Calculated properties

Calculations on S₃₆Te₃₃Ge₃₁ glass with r2SCAN+rVV10 (remark: a learned potential made the glass) yield a mean Born charge (Ge) of 2.43 e, a mean Born charge (S) of -1.66 e and a mean Born charge (Te) of -0.45 e.
Calculations on SiO₂–B₂O₃ glass (84.4 mol% SiO₂, 15.6 mol% B₂O₃) with r2SCAN+rVV10 (remark: a learned potential made the glass; the cells have voids) yield a mean Born charge (B) of 2.21 e, a mean Born charge (O) of -1.57 e and a mean Born charge (Si) of 3.19 e.
With r2SCAN+rVV10, we obtain for La₂O₃-Al₂O₃ glass (molar ratio 81:19) (remark: a learned potential made the glass) a mean Born charge (Al) of 2.59 e, a mean Born charge (La) of 4.02 e and a mean Born charge (O) of -2.50 e.
With r2SCAN+rVV10, we obtain for Hf₀.₇₁Al₀.₂₉O₁.₅₉N₀.₁₈ glass (remark: a learned potential made the glass) a mean Born charge (Al) of 3.01 e, a mean Born charge (Hf) of 4.87 e, a mean Born charge (N) of -2.97 e and a mean Born charge (O) of -2.39 e.
Calculations on amorphous Sn56In24Si12W8 oxide with r2SCAN+rVV10 (remark: a learned potential made the glass) yield a mean Born charge (In) of 3.38 e, a mean Born charge (O) of -2.02 e, a mean Born charge (Si) of 3.41 e, a mean Born charge (Sn) of 4.08 e and a mean Born charge (W) of 5.32 e.
Calculations on HfO₂-Ta₂O₅ glass (molar ratio 90.7:9.3) with r2SCAN+rVV10 (remark: a learned potential made the glass) yield a mean Born charge (Hf) of 5.08 e, a mean Born charge (O) of -2.49 e and a mean Born charge (Ta) of 5.90 e.
With r2SCAN+rVV10, we obtain for Ge₄₂Se₃₁Te₁₉P₈ glass (remark: a learned potential made the glass) a mean Born charge (Ge) of 2.20 e, a mean Born charge (P) of -0.89 e, a mean Born charge (Se) of -1.96 e and a mean Born charge (Te) of -1.38 e.
With r2SCAN+rVV10, we obtain for Si₀.₅₉Sr₀.₂₄La₀.₁₇O₀.₉₄N₀.₄₉ glass (remark: a learned potential made the glass) a mean Born charge (La) of 3.90 e, a mean Born charge (N) of -2.34 e, a mean Born charge (O) of -2.02 e, a mean Born charge (Si) of 3.04 e and a mean Born charge (Sr) of 2.50 e.
With r2SCAN+rVV10, we obtain for As₃₀Ge₂₀Se₅₀ glass (remark: a learned potential made the glass) a mean Born charge (As) of 0.74 e, a mean Born charge (Ge) of 2.24 e and a mean Born charge (Se) of -1.33 e.
With r2SCAN+rVV10, we obtain for Te₆₄Se₂₆P₁₀ glass (remark: a learned potential made the glass) a mean Born charge (P) of 1.28 e, a mean Born charge (Se) of -1.37 e and a mean Born charge (Te) of 0.37 e.
Calculations on amorphous Si58Al32P10 oxide with r2SCAN+rVV10 (remark: a learned potential made the glass) yield a mean Born charge (Al) of 2.72 e, a mean Born charge (O) of -1.63 e, a mean Born charge (P) of 3.54 e and a mean Born charge (Si) of 3.18 e.
Calculations on H₁₅N₃₅Si₅₀ glass (2.273 g/cm3) with r2SCAN+rVV10 (remark: a learned potential made the glass) yield a mean Born charge (H) of -0.43 e, a mean Born charge (N) of -2.77 e and a mean Born charge (Si) of 2.08 e.
With r2SCAN+rVV10, we obtain for Te₅₅Si₄₅ glass (remark: a learned potential made the glass) a mean Born charge (Si) of 1.19 e and a mean Born charge (Te) of -0.97 e.
With r2SCAN+rVV10, we obtain for Si₀.₅₆Al₀.₃₇Zr₀.₀₇O₁.₆₆N₀.₁₁ glass (remark: a learned potential made the glass) a mean Born charge (Al) of 2.80 e, a mean Born charge (N) of -2.08 e, a mean Born charge (O) of -1.76 e, a mean Born charge (Si) of 3.21 e and a mean Born charge (Zr) of 4.40 e.
Calculations on SnO₂-In₂O₃-ZnO glass (17.4 mol% ZnO and 8.7 mol% In₂O₃, balance SnO₂) with r2SCAN+rVV10 (remark: a learned potential made the glass) yield a mean Born charge (In) of 3.35 e, a mean Born charge (O) of -2.09 e, a mean Born charge (Sn) of 4.08 e and a mean Born charge (Zn) of 2.22 e.
Calculations on ZnO–In₂O₃–SiO₂ glass (62.3 mol% ZnO, 19.8 mol% In₂O₃, 18 mol% SiO₂) with r2SCAN+rVV10 (remark: a learned potential made the glass) yield a mean Born charge (In) of 3.18 e, a mean Born charge (O) of -2.00 e, a mean Born charge (Si) of 3.18 e and a mean Born charge (Zn) of 2.10 e.